First-principles data

Formula  Symmetry  Functional  Theoretical Eg (direct) [eV]
trigonal Al4BN6Y  P3m1, trigonal  r2SCAN meta-GGA  2.396